formula & space group & functional & remark & result \\
\hline
SrPb$_{4}$Se$_{4}$S & Immm, orthorhombic & r2SCAN & - & hole mass (harmonic mean over directions) 0.200 m_e; highest zone-centre vibration of the computed cell 188.9 cm⁻¹; energy of mixing from SrPb4Se5 and SrPb4S5 in the Immm structure 2.068 meV/atom \\
CuAgB$_{2}$S$_{4}$ & I-4, tetragonal & LDA & - & hole mass (harmonic mean over directions) 0.712 m_e; energy of mixing from CuBS2 and AgBS2 in the I-42d structure 28.98 meV/atom; highest zone-centre vibration of the computed cell 680.0 cm⁻¹ \\
GaAl$_{2}$P$_{2}$As & I-4m2, tetragonal & mTASK & - & hole mass (harmonic mean over directions) 0.311 m_e \\
strontium nitride fluoride & R-3m, rhombohedral & GLLB-SC & doubtful & hole mass (harmonic mean over directions) 4.222 m_e \\
Al$_{2}$Ga$_{2}$AsSb$_{3}$ & Pmm2, orthorhombic & r2SCAN & - & hole mass (harmonic mean over directions) 0.143 m_e; highest zone-centre vibration of the computed cell 338.4 cm⁻¹; energy of mixing from Ga4AsSb3 and Al4AsSb3 in the Pmm2 structure 4.528 meV/atom \\
Pt2AsP3 & P21 & r2SCAN & - & hole mass (harmonic mean over directions) 0.212 m_e; highest zone-centre vibration of the computed cell 479.8 cm⁻¹ \\
Sr$_{4}$O$_{2}$IBr$_{3}$ & Cm, monoclinic & PBEsol & doubtful: two programs disagree under PBEsol & hole mass (harmonic mean over directions) 1.276 m_e \\
K2MgCdP2 & P-4m2 & WC & doubtful & hole mass (harmonic mean over directions) 0.568 m_e \\